{"formula": "MgZrIrIn", "sg": "F-43m", "xc": "SCAN", "electron band mass [m0]": 1.05}
{"formula": "LuIn3C6N12", "sg": "R3", "xc": "DFT-PBEsol", "electron band mass [m0]": 0.93}
{"formula": "Ag6AsPS8", "sg": "Pm", "xc": "DFT-PBEsol", "electron band mass [m0]": 0.16}
{"formula": "In3B2As5", "sg": "Imm2", "xc": "DFT-HSE06", "electron band mass [m0]": 0.08}
{"formula": "HgSc2Se4", "sg": "P-42m", "xc": "DFT-r2SCAN", "electron band mass [m0]": 0.23}
{"formula": "SrO3", "sg": "Aea2", "xc": "DFT-r2SCAN", "electron band mass [m0]": 1.26}
{"formula": "Li2GaAlO4", "sg": "I-4", "xc": "DFT-r2SCAN", "electron band mass [m0]": 0.46}
{"formula": "CdSn2O2Br2", "sg": "C2/m", "xc": "rVV10", "electron band mass [m0]": 0.43}